Computed values

Within TM, the (10-11) facet of tin bismuth phosphide (Sn4Bi2P) (R-3m) (3.7 Å thick) (remark: doubtful: it includes the strain energy of another functional's geometry) is found to have a γ_surf of 0.58 J/m².
Within HSE12, orthorhombic barium germanate (100) (6.8 Å thick) is found to have a calculated direct band gap of 5.597 eV.
Within MS0, a (0001)-oriented slab of Ti-Mo compound Ti3Mo2 (roughly 9 Å in thickness, a {111} face of the cubic parent, outermost titanium substituted with manganese) is found to have a workfunction of 4.60 eV.
Within DFT-r2SCAN, a magnesium atom occupying a tin lattice site in stannite-type silver zinc tin sulfide (1-in-4 replacement) is found to have a lattice constant a of 5.473 Å, a c-axis lattice parameter of 12.11 Å, an average nearest-neighbor distance at the 4-coordinate dopant site of 2.420 Å and a relative variation of the volume per atom of -1.066 %.
scandium tantalum phosphide (Sc4TaP5) (Immm) was studied in MACE-MPA-0 (machine-learned potential), where its Debye temperature (elastic) equals 525.2 K.
A neutral thorium vacancy defect in Th-Pd-Pb compound ThPdPb (F-43m) (24-atom supercell, elemental reference states) was studied in DFT-PBEsol (remark: doubtful), where its ΔE_f equals 4.45 eV.
Within DFT-PBEsol, the (10-10) facet of Y-Sc-Pd compound YScPd (P-62m) (12.2 Å thick) is found to have a γ_surf of 1.31 J/m².
A phosphorus atom occupying a tellurium lattice site (site 2 of 5) in TiPt4Se5Te5 (P3m1) (x_P = 6.67%) was studied in r²SCAN+D3(BJ) (remark: doubtful), where its net μ_spin per cell equals 0.526 μ_B.
the Ti-In compound Ti5In6 (Immm) was studied in DFT-HSE06 (remark: doubtful: it includes the strain energy of another functional's geometry), where its E_form equals -0.13 eV per atom.
Within DFT-r2SCAN, a cobalt atom occupying a silver lattice site in silver aluminum sulfide (P3m1) (x_Co = 25%) is found to have a net μ_spin per cell of 2 μ_B and a largest atomic spin magnetic moment of 1.851 μ_B.
Within DFT-r2SCAN, the (010) surface of YbPtGe (Pnma) (8.7 Å film) is found to have a mean NN distance of 2.664 Å, a film thickness t from the outermost nuclear positions of 6.814 Å and a shortest interatomic distance of 2.500 Å.
Within HISS, a sheet of MoSn4S10 (C2/m) (1 layer) (remark: doubtful) is found to have an electron affinity of 6.23 eV.
A neutral titanium antisite on the calcium site in calcium titanium oxide (Ca2TiO4) (Fddd) (28-atom supercell, elemental reference states) was studied in DFT-PBEsol, where its ΔE_f equals 2.88 eV.
Within r²SCAN+D3(BJ)-ATM, the (11-20) facet of rhodium aluminum sulfide (RhAl3S6) (R-3) (6.0 Å thick) is found to have a γ_surf of 0.77 J/m².
A neutral bismuth antisite on the tellurium site (site 3 of 3) in tin bismuth telluride (Sn4BiTe5) (R-3m) (30-atom supercell, elemental reference states) was studied in DFT-HSE06 (remark: doubtful: it includes the strain energy of another functional's geometry), where its ΔE_f equals 0.08 eV.
Within DFT-r2SCAN, the Hf-Ni-Pd-Ga compound Hf12NiPd11Ga12 (P3) is found to have a lattice constant a of 7.130 Å and a c-axis lattice parameter of 13.81 Å.
beta-rubidium silanide (010) (13.4 Å thick) was studied in DFT (LDA) (remark: doubtful: it includes the strain energy of another functional's geometry), where its γ_surf equals 0.22 J/m².
Within DFT (LDA), Cu4Mg2SiGeSe4S4 (Amm2) (remark: doubtful: it includes the strain energy of another functional's geometry) is found to have an E_form of -0.58 eV per atom.
Pb substituting for Ag in YAgAl4Ge2 (R-3m) (1 in 4) was studied in DFT (LDA) (remark: doubtful: it includes the strain energy of another functional's geometry), where its substitution energy E_sub equals 2.35 eV.
The (001) facet of Ca-Pd-Au compound Ca2Pd2Au3 (C2/m) (6.4 Å thick) was studied in DFT-r2SCAN, where its electronic DOS in a window of about ±0.2 eV centered on the Fermi energy equals 0.415 states/eV per atom.
Within DFT-r2SCAN, a neutral hydrogen interstitial defect in Mg-Ag-In compound Mg2Ag3In (Cmmm) (36-atom supercell, elemental reference states) is found to have a ΔE_f of 0.58 eV.
A neutral tungsten vacancy defect (next to 2 Ti and 6 W) in Ti-W compound TiW7 (Im-3m) (32-atom host supercell) was studied in DFT-PBEsol, where its electronic DOS in a window of about ±0.4 eV centered on the Fermi energy equals 0.589 states/eV per atom.
A neutral rhodium antisite on the cobalt site in strontium rhodium cobalt silicide (SrRhCoSi2) (I-4m2) (25-atom host supercell) was studied in v2-sregTM, where its electronic DOS in a window of about ±0.4 eV centered on the Fermi energy equals 0.393 states/eV per atom.
Within r²SCAN+rVV10, a 2D sheet of HfTaS2Se2 (Cm) (1-layer-thick film) (remark: doubtful: it includes the strain energy of another functional's geometry) is found to have an E_form of -1.28 eV per atom.
Within WC, the (10-10) facet of cadmium zinc selenide (Cd2ZnSe3) (P31m) (18.8 Å thick) (remark: doubtful: it includes the strain energy of another functional's geometry) is found to have a γ_surf of 0.36 J/m².
Within r²SCAN+rVV10, cesium sodium manganese hydride (Cs2NaMnH6) (P-3m1) is found to have a largest atomic spin magnetic moment of 1.723 μ_B.
Within DFT-HSE06, Mg4NbSbAs6 (Cm) is found to have a calculated energy gap of 0.58 eV.
Ru3PtGeSi3 (110) (P4mm) (6.3 Å thick) was studied in MACE-MPA-0 (machine-learned potential), where its γ_surf equals 1.02 J/m².
A molybdenum atom occupying a vanadium lattice site (site 2 of 3) in barium vanadium oxide (Ba5V5O14) (P-3m1) (1-in-5 replacement) was studied in r²SCAN+rVV10, where its substitution energy E_sub equals 2.58 eV.
Within BEEF-vdW, a neutral cobalt vacancy defect in Rh-Co-Al compound RhCo2Al4 (R-3m) (28-atom host supercell) is found to have an electronic DOS in a window of about ±0.4 eV centered on the Fermi energy of 0.497 states/eV per atom.
The (110) facet of Ta-Au-Al compound Ta2AuAl (P4mm) (8.0 Å thick) was studied in DFT-HSE06 (remark: doubtful: it includes the strain energy of another functional's geometry), where its γ_surf equals 2.09 J/m².
Within DFT-r2SCAN, Fe2AlGe (Pm-3m) is found to have a lattice constant a of 5.674 Å.